1. rhombohedral antimony telluride (0001) covered by monoclinic magnesium metagermanate (110): r²SCAN+rVV10 with HSE06 band edges valence band offset of the film with respect to the substrate -3.29 eV, conduction band offset of the film with respect to the substrate 1.08 eV
2. cubic zinc selenide (100) covered by cubic lead titanate (100): r²SCAN+rVV10 with HSE06 band edges valence band offset of the film with respect to the substrate -0.854 eV, conduction band offset of the film with respect to the substrate -0.489 eV
3. cubic cadmium sulfide (100) covered by tetragonal calcium hydride bromide (001): r²SCAN+rVV10 with HSE06 band edges valence band offset of the film with respect to the substrate -1.53 eV, conduction band offset of the film with respect to the substrate 1.51 eV
4. orthorhombic tantalum(V) nitride (110) covered by cubic lanthanum nitride (100): r²SCAN+rVV10 with HSE06 band edges valence band offset of the film with respect to the substrate 0.276 eV, conduction band offset of the film with respect to the substrate -1.32 eV